Calculated properties

## B2 WMo
PET-MAD-S 1.6 (machine-learned potential) results
formation energy: 0.00 eV per atom

## Pd3P [Pnma]
PET-MAD-S 1.6 (machine-learned potential) results
formation energy: -0.52 eV per atom

## Ge$_{4}$SnSiN$_{8}$ [Pm]
DFT-PBEsol results
formation energy: -0.25 eV per atom

## Ta2O5 [Pbam]
DFT-r2SCAN results
remark: doubtful: it includes the strain energy of another functional's geometry
formation energy: -3.00 eV per atom
measured: Ta2O5 (β): formation enthalpy -3.029 eV/atom (powder, 298.15 K, combustion bomb calorimetry)